Calculated properties

Ga adatom on suspended graphene with a V4 vacancy (a C atom plus its three nearest neighbours), initial adsorption site, periodic layer of 68 atoms per supercell | r2SCAN+rVV10 | work function of the atom-bearing side 4.63 eV
one HF molecule on suspended single-layer h-BN with a tetravacancy (one N plus its three neighbors) whose 6 edge atoms are substituted with O, at the equilibrium physisorption geometry | r2SCAN+rVV10 | maximum atomic displacement Δr_max within the membrane 0.06 Å | net spin moment 0.00 μB
beta-Si3N4 [No. 176], Al substitutional on Si, direction-averaged, defect charge -1, carrier-phonon scattering not included | PBEsol (partly with r2SCAN force constants) + T-matrix and Boltzmann transport (remark: the same calculation in r2SCAN missed its lab check on dopants that give free carriers; the defect's scattering is probably a little low; this method makes the pure crystal's conductivity far too high) | 300 K lattice thermal conductivity at a defect density of 1E17 cm-3 163 W/mK | phonon thermal conductivity at room temperature and a defect density of 1 × 10¹⁸ cm⁻³ 162 W/mK | κ_lat(300 K) at a defect concentration of 1×10¹⁹ cm⁻³ 158 W/mK | κL at room temperature with 1 × 10²⁰ defects/cm³ 130 W/mK | phonon heat conductivity for 1 × 10²¹ defects per cubic centimeter at room temperature 71.3 W/mK
Mo1 N1 [No. 62], Ni interstitial | PBEsol on r2SCAN geometries (remark: not checked against measurements; the perfect host can distort, which makes this less sure) | dissolution energy of Ni, referenced to bulk Ni 4.34 eV
LaCl3(10-10), reaction La(CH3)3* → La vacancy + La(CH3)3(g) at a top La atom (originally bonded to 8 Cl), surface area of 1.96 nm² per cell | HSE06-D3(BJ)//r2SCAN+rVV10 (remark: not checked against measurements) | energy required for desorption of the etch product 3.95 eV
SiCl2* → SiCl* + Cl* on Ru(0001) already carrying 15.7 × 10¹⁴ Si adatoms/cm², in-plane cell area 1.02 nm² | harmonic transition-state theory on r2SCAN+rVV10//rev-vdW-DF2 (remark: the same calculation in rev-vdW-DF2 missed its lab check on clean surfaces' barriers; the layer is metastable) | base-10 logarithm of the forward reaction rate constant in s⁻¹ at 200 °C 10.5 | base-10 logarithm of the forward reaction rate constant in s⁻¹ at 300 °C 10.8 | base-10 logarithm of the forward reaction rate constant in s⁻¹ at 400 °C 11.0 | log10 kb (s⁻¹ per site, unit coverages) at 300 °C 6.8 | log10 of the reactive sticking coefficient at 300 °C 0.0
Ga-N bond oxidation in an aqueous medium with H2O2 as the oxidizing agent (GaN represented by a GaCl2(H2O)-NH2 cluster), 3 extra explicit H2O, [etchant] = 1 M, multistep oxidation pathway | ωB97M-V/SMD//B3LYP-D4 (remark: this method missed its lab check; includes the metal's uptake of water; the metal may hold too few waters) | ΔGRC relative to isolated reactants (T = 25 °C) 18.1 kJ mol⁻¹ | Gibbs free energy of the first transition state (Ga-O bond formation and 3 H transfers) relative to the separated reactants at 25 °C 63.5 kJ mol⁻¹ | ΔG(INT) relative to isolated reactants (bond unbroken, new metal-bound group other than H₂O, T = 25 °C) 25.1 kJ mol⁻¹ | free energy of the product complex with respect to the isolated reactants at 25 °C -75.0 kJ mol⁻¹
isolated neutral Rb–Y atom pair, lowest-lying state found, unrestricted orbitals | scalar-relativistic Hartree-Fock (remark: unlike r2SCAN's) | net number of unpaired electrons at 0.3 Å 2 | net number of unpaired electrons at 0.6 Å 2 | net number of unpaired electrons at 0.7 Å 2 | net number of unpaired electrons at 0.8 Å 2 | net number of unpaired electrons at 1 Å 2 | net number of unpaired electrons at 1.1 Å 6
amorphous SiO2 bearing 4.1 OH groups per square nanometer, surface Si atom (bonded to H and 3 O; 1.2 Å below the adsorbate-free surface's top heavy atom) beside reacted AlHMe2 (split into C2H6Al (on O) and H (on Si)), surface coverage 0.69 nm⁻² | HSE06 ΔSCF on r2SCAN+rVV10 geometries (remark: its lab check passed, but had no case like this; one small patch, and a learned potential made the glass; the surface is metastable, as it has a lower form; other products may be lower) | Si 2p3/2 XPS binding energy referred to the vacuum level of the surface before adsorption and calibrated to a single measured peak 108.52 eV | Si 2p3/2 chemical shift referenced to the substrate's own Si 2p3/2 line -0.39 eV
the aqueous equilibrium [Zn(NO3)(H2O)5]⁺ ⇌ [Zn(NO3)(OH)(H2O)3] + H2O + H⁺, ligand, in any protonation state: nitrate | ωB97M-V/C-PCM//B3LYP-D4 with no outer waters and a literature proton hydration energy (remark: the same calculation in ωB97M-V/SMD missed its lab check) | acid dissociation constant (pKa) at 25 °C 6.1
undercoordinated Si atom (two bonds to O, one to Si, one dangling) near the boundary between SiO2 and the (110) surface of Si0.75Ge0.25 strained to a Si substrate, 1.4 Å into the amorphous SiO2 from interface 1, total charge 0, reaction: Si• + H2O → Si-OH + H | LC-ωPBE (remark: one path at one site in one model; the released atom ends up bonded, not free; an end point may not be fully relaxed; more than one step, with one saddle converged; not checked against measurements) | ETS − E(DB⁰) − E(H2O, gas) 0.52 eV
amorphous InGaZnO_x (In/Ga/Zn molar ratio 2/1/3), Zn atom (bonded to 4 O at 1.89 to 2.16 Å), melt-quench model no. 1, without defects | LAK on r2SCAN geometries (remark: such values missed their lab check; a learned potential made the glass) | C_Q(⁶⁷Zn) 34.3 MHz
gas-phase reaction GeCl3(OtBu) → GeCl3(OH) + Me2C=CH2 | ωB97M-V//PBE0-D3(BJ) (remark: not checked against measurements) | one-step activation enthalpy at 298 K 197.4 kJ mol⁻¹ | ΔG‡ (298 K, 1 bar), one step 192 kJ mol⁻¹ | ΔG‡ (500 K, 1 bar), one step 189 kJ mol⁻¹ | ΔG‡ (700 K, 1 bar), one step 187 kJ mol⁻¹
fragmentation of adsorbed Mo(CO)2 into Mo(CO) and CO adspecies on Si-terminated t-MoSi2(112) | harmonic transition-state theory on r2SCAN+rVV10//rev-vdW-DF2 (remark: the same calculation in rev-vdW-DF2 missed its lab check on barriers) | base-10 logarithm of the forward reaction rate constant in s⁻¹ at 200 °C -4.3 | base-10 logarithm of the forward reaction rate constant in s⁻¹ at 300 °C -1.3 | base-10 logarithm of the forward reaction rate constant in s⁻¹ at 400 °C 0.8 | log10 kb (s⁻¹ per site, unit coverages) at 300 °C 10.1
α-Al2O3 [No. 167], Fe substitutional on Al, charge +1, spin 1, about C1 symmetry, nucleus: O with 1 Fe at 1.87 Å and 3 Al at 1.88 to 2.03 Å, 1.87 Å from the atom with the most spin, the higher in isotropic coupling's size of 2 such | HSE06 | a_iso(¹⁷O) -1.19 MHz | anisotropic ¹⁷O hyperfine coupling constant b (A∥ = a + 2b) -5.40 MHz | oxygen-17 quadrupole coupling constant (QCC) -4.90 MHz | EFG asymmetry parameter η 0.45 | N↑ − N↓ in the atom's Voronoi cell 0.000 electrons | PAW-sphere p spin population of the atom -0.005 electrons
rutile cell of 8 TiO2 formula units with 1 Ti replaced with Y and 1 Li inserted interstitially, configuration: lowest energy found, geometry: stress-free, space group: P1, axes: ideal rutile with a ≤ b, single domain, 0 K, fixed strain | r2SCAN+rVV10 with PBEsol's Born charges and ε∞ (remark: this method missed its lab check; the cell is polar, so this may be a frozen ferroelectric's response; undoped rutile TiO2 comes out much too soft) | average total (electronic + ionic) dielectric constant 55.2 | static κ along the a axis 39.6 | zero-frequency dielectric constant for E ∥ b 49.1 | c-axis static dielectric constant 76.9
gaseous Sb(CF3), name: (trifluoromethyl)antimony | ωB97X-D3(BJ) | distance between the antimony and carbon atoms 2.205 Å
180° wall with an (110) wall plane in the polar o-phase (Pca2_1) of ZrO2, with the tetragonal pattern reversed and the polar layers in register | HSE06 on r2SCAN+rVV10 geometries (remark: not checked against measurements) | domain wall energy per unit area 199.7 mJ/m² | areal energy barrier for the whole domain wall to move by one step, oxygen not leaving its cation tetrahedron 483.7 mJ/m²
Al3 V1 [No. 139], V-rich by 0.2 at.%, D0_22 phase | RPBE + dilute-defect thermodynamics (remark: the same calculation in r2SCAN missed its lab check on diffusion in compounds) | apparent activation energy for diffusion parallel to c by the Al vacancy mechanism at 300 °C, formation and migration energies combined 2.42 eV
isolated neutral Zn–Re atom pair, ΔE = E_pair − ΣE_atom, lowest electronic state identified | scalar-relativistic r2SCAN (remark: not checked against measurements; lacks spin-orbit coupling, which matters here) | pair interaction energy at an interatomic distance of 1.6 Å 11.48 eV | pair interaction energy at an interatomic distance of 1.8 Å 4.744 eV | pair interaction energy at an interatomic distance of 2 Å 1.672 eV | pair interaction energy at an interatomic distance of 2.2 Å 0.371 eV | pair interaction energy at an interatomic distance of 2.4 Å -0.026 eV | pair interaction energy at an interatomic distance of 2.6 Å -0.187 eV
transition state of the gas-phase ligand exchange Ni(acac)2 + AlH3 → NiH(acac) + AlH2(acac), triplet path, step 2 of 2; acac: acetylacetonate | ωB97X-D3(BJ) | Al–O separation for the bond created by the reaction 1.79 Å | Mayer bond order of the Al–O bond formed in the reaction 0.93
a Si dangling bond (backed by three Si) near the interface of Al2O3 on Si(001), 0.9 Å into the Si from interface 1, the upper (001) face of Si against Al2O3, total charge 0, reaction: Si• + H2O → Si-OH + H | HISS (remark: one path at one site in one model; the bonds that change differ from those named; the released atom ends up bonded, not free; not checked against measurements) | activation energy of the reverse reaction 2.15 eV
the aqueous cleavage of the Si-N bond of Si(NH2)3-NHSiH3 (a cluster model of silicon nitride) by NH2O⁻, 3 further explicit waters, etchant at 1 mol/L, associative path | PBE0-D3(BJ)/SMD//B3LYP-D4 (remark: this method missed its lab check; the change with temperature is unreliable; ωB97M-V's Si-N barriers are far below those from measured etch rates) | common logarithm of the transition-state theory (TST) rate per bond per second in 1 molar etchant at 80 °C 2.2
H3O⁺-assisted cleavage of the Si–O bond by H3PO4 in water for the Si(OH)2F-OSi(OH)3 cluster model of SiO2, 3 additional explicit water molecules, 1 M preassociated etchant, associative pathway | ωB97M-V/SMD//B3LYP-D4 (remark: this method missed its lab check; the change with temperature is unreliable) | free energy of activation ΔG_act (80 °C, max. rise from reactants or any prior minimum) 68.4 kJ mol⁻¹ | log10(k_Eyring/s⁻¹) per bond at 80 °C with 1 mol/L pre-associated etchant 2.8 | free energy of activation ΔG_act (160 °C, max. rise from reactants or any prior minimum) 87.4 kJ mol⁻¹ | log10(k_Eyring/s⁻¹) per bond at 160 °C with 1 mol/L pre-associated etchant 2.4